Calculated properties

Ag3TlGa2S6 (space group I-4, No. 82), in the unit cell of Ag3TlGa2Se6 / PBEsol / arithmetic mean of the Voigt and Reuss shear moduli 20.32 GPa / Young's modulus E in the Hill approximation 49.63 GPa / elastic stiffness c11 48.24 GPa / elastic stiffness c12 19.63 GPa / elastic stiffness c13 20.78 GPa / elastic stiffness c33 48.02 GPa
Na2PdNiH6 (space group P-3m1, No. 164) / MACE-MPA-0 (machine-learned potential) / incompressibility 41 GPa